Formula	Space group	System	Theory	Calculated Eg^dir [eV]
scandium indium gallium oxide ScInGa2O6	Cm	-	HSE	3.545
indium gallium aluminum oxide InGaAl2O6	R3	uniaxial strain ε = -2.4% along [0001]	GGA-PBEsol	3.128
LiGaAsCl	I212121	-	GGA-PBE	1.212
Sn3Ge3N8	R3	ε_biax = +1.6% in the (0001) plane	GGA-PBE	0.220